Computed values

According to anisotropic Eliashberg theory in r²SCAN, Ti4Nb2GaAlH2 (space group C2) (spin-orbit: if heavy) has an anisotropic Eliashberg T_c (r2SCAN, with any spin-orbit correction) of 2.4 K.
According to anisotropic Eliashberg theory in r²SCAN, trigonal Ti4P3S (space group P-3m1) (spin-orbit: if heavy) has an anisotropic Eliashberg T_c (r2SCAN, with any spin-orbit correction) of 0.0 K.
According to anisotropic Eliashberg theory in r²SCAN, trigonal Zr11Al7 (space group P-31m) (spin-orbit: if heavy) has an anisotropic Eliashberg T_c (r2SCAN, with any spin-orbit correction) of 3.5 K.
According to anisotropic Eliashberg theory in r²SCAN, YTcRu (space group Ima2) (spin-orbit: if heavy) has an anisotropic Eliashberg T_c (r2SCAN, with any spin-orbit correction) of 8.7 K.
At the anisotropic Eliashberg theory in r²SCAN level, rhombohedral Pd3S2 (space group R32) (spin-orbit: if heavy) shows an anisotropic Eliashberg T_c (r2SCAN, with any spin-orbit correction) of 0.0 K.
According to anisotropic Eliashberg theory in r²SCAN, hexagonal Ni3N has an anisotropic Eliashberg T_c (r2SCAN, with any spin-orbit correction) of 0.0 K.
At the anisotropic Eliashberg theory in r²SCAN level, trigonal Sr2Ni2Cu (space group P-3m1) (spin-orbit: if heavy) shows an anisotropic Eliashberg T_c (r2SCAN, with any spin-orbit correction) of 0.0 K.
According to anisotropic Eliashberg theory in r²SCAN, ScIn2S4 (space group Cmmm) has an anisotropic Eliashberg T_c (r2SCAN, with any spin-orbit correction) of 0.1 K.
At the anisotropic Eliashberg theory in r²SCAN level, AlB2-type NbB2 (space group P6/mmm) (spin-orbit: if heavy) shows an anisotropic Eliashberg T_c (r2SCAN, with any spin-orbit correction) of 13.1 K.
At the anisotropic Eliashberg theory in r²SCAN level, tetragonal TiVTc4 (space group P4/mmm) (spin-orbit: if heavy) shows an anisotropic Eliashberg T_c (r2SCAN, with any spin-orbit correction) of 1.9 K.
According to anisotropic Eliashberg theory in r²SCAN, trigonal Al2B (space group P-3m1) (spin-orbit: if heavy) has an anisotropic Eliashberg T_c (r2SCAN, with any spin-orbit correction) of 1.6 K.
According to anisotropic Eliashberg theory in r²SCAN, trigonal Li3MgB6C6 (space group P-31m) (spin-orbit: if heavy) has an anisotropic Eliashberg T_c (r2SCAN, with any spin-orbit correction) of 60.0 K.
At the anisotropic Eliashberg theory in r²SCAN level, orthorhombic Ti3C2N (space group Immm) shows an anisotropic Eliashberg T_c (r2SCAN, with any spin-orbit correction) of 0.6 K.
At the anisotropic Eliashberg theory in r²SCAN level, β-Nb2C (space group P-31m) shows an anisotropic Eliashberg T_c (r2SCAN, with any spin-orbit correction) of 0.0 K.
According to anisotropic Eliashberg theory in r²SCAN, MnP-type PdSi (spin-orbit: if heavy) has an anisotropic Eliashberg T_c (r2SCAN, with any spin-orbit correction) of 0.2 K.
According to anisotropic Eliashberg theory in r²SCAN, LaNi5Ge2 (space group Immm) has an anisotropic Eliashberg T_c (r2SCAN, with any spin-orbit correction) of 0.0 K.
At the anisotropic Eliashberg theory in r²SCAN level, ScMo2C2H (space group Imm2) (spin-orbit: if heavy) shows an anisotropic Eliashberg T_c (r2SCAN, with any spin-orbit correction) of 10.7 K.
At the anisotropic Eliashberg theory in r²SCAN level, hexagonal Zr2MoTc3 (space group P63/mmc) (spin-orbit: if heavy) shows an anisotropic Eliashberg T_c (r2SCAN, with any spin-orbit correction) of 19.2 K.
At the anisotropic Eliashberg theory in r²SCAN level, orthorhombic B5CN4 (space group Immm) (spin-orbit: if heavy) shows an anisotropic Eliashberg T_c (r2SCAN, with any spin-orbit correction) of 0.0 K.
According to anisotropic Eliashberg theory in r²SCAN, tetragonal YZr2N3 (space group I4/mmm) has an anisotropic Eliashberg T_c (r2SCAN, with any spin-orbit correction) of 8.4 K.
At the anisotropic Eliashberg theory in r²SCAN level, rhombohedral LiPdH3 (space group R-3c) (spin-orbit: if heavy) shows an anisotropic Eliashberg T_c (r2SCAN, with any spin-orbit correction) of 4.9 K.
According to anisotropic Eliashberg theory in r²SCAN, ScTi3N3 (space group Cm) (spin-orbit: if heavy) has an anisotropic Eliashberg T_c (r2SCAN, with any spin-orbit correction) of 0.3 K.
At the anisotropic Eliashberg theory in r²SCAN level, Sc3Zr4Tc16Zn (space group P3m1) shows an anisotropic Eliashberg T_c (r2SCAN, with any spin-orbit correction) of 15.6 K.
At the anisotropic Eliashberg theory in r²SCAN level, Ti5ON4 (space group P63/mmc) shows an anisotropic Eliashberg T_c (r2SCAN, with any spin-orbit correction) of 13.0 K.
According to anisotropic Eliashberg theory in r²SCAN, trigonal Nb4C3S2 (space group P-3m1) (spin-orbit: if heavy) has an anisotropic Eliashberg T_c (r2SCAN, with any spin-orbit correction) of 0.1 K.
At the anisotropic Eliashberg theory in r²SCAN level, trigonal TiNb2 (space group P-3m1) shows an anisotropic Eliashberg T_c (r2SCAN, with any spin-orbit correction) of 11.6 K.
According to anisotropic Eliashberg theory in r²SCAN, rhombohedral Sc2NbMo2C4H (space group R3m) (spin-orbit: if heavy) has an anisotropic Eliashberg T_c (r2SCAN, with any spin-orbit correction) of 9.1 K.
At the anisotropic Eliashberg theory in r²SCAN level, Mg2NbB6 (space group P6/mmm) (spin-orbit: if heavy) shows an anisotropic Eliashberg T_c (r2SCAN, with any spin-orbit correction) of 1.5 K.
At the anisotropic Eliashberg theory in r²SCAN level, hexagonal Nb3VB8 (space group P6/mmm) (spin-orbit: if heavy) shows an anisotropic Eliashberg T_c (r2SCAN, with any spin-orbit correction) of 9.9 K.
At the anisotropic Eliashberg theory in r²SCAN level, tetragonal Nb5Si3 (space group I4/mcm) (spin-orbit: if heavy) shows an anisotropic Eliashberg T_c (r2SCAN, with any spin-orbit correction) of 0.0 K.
At the anisotropic Eliashberg theory in r²SCAN level, BaRuGe3 (space group I4mm) (spin-orbit: if heavy) shows an anisotropic Eliashberg T_c (r2SCAN, with any spin-orbit correction) of 3.0 K.
According to anisotropic Eliashberg theory in r²SCAN, orthorhombic Ti2NbC2N (space group Immm) (spin-orbit: if heavy) has an anisotropic Eliashberg T_c (r2SCAN, with any spin-orbit correction) of 3.3 K.